Computed values

hexagonal Mg1 Ni6 Si6 [P6/mmm] (after r2SCAN structural relaxation) was studied in r²SCAN, where its ballistic conductance per area (across the (0001) plane) equals 0.704 ×10¹⁵ S/m², its ballistic conductance per area (across the (10-10) plane) equals 0.360 ×10¹⁵ S/m², its ballistic conductance per area (across the (11-20) plane) equals 0.365 ×10¹⁵ S/m² and its ballistic conductance per area (across the (10-11) plane) equals 0.491 ×10¹⁵ S/m².